At the DFT-HSE06 level, HfZrMn4 [F-43m] (remark: doubtful) shows a lowest optical phonon at the zone centre (negative if imaginary) of 98.81 cm⁻¹.
At the DFT-PBEsol level, Mg2SiO4 [I-42d] (P = 3 GPa) shows a lowest optical phonon at the zone centre (negative if imaginary) of 148.8 cm⁻¹, a mean electronic relative permittivity of 2.864, a long-wavelength refractive index (mean over directions) of 1.692 and a birefringence (extraordinary less ordinary index) of -0.020. Experiment gives Mg2SiO4 (forsterite) at ambient pressure a refractive index of 1.67 (at 589 nm, single value for birefringent crystal). Experiment gives Mg2SiO4 (forsterite, Pnma) at ambient pressure a size of the birefringence of 0.035 (at 589 nm).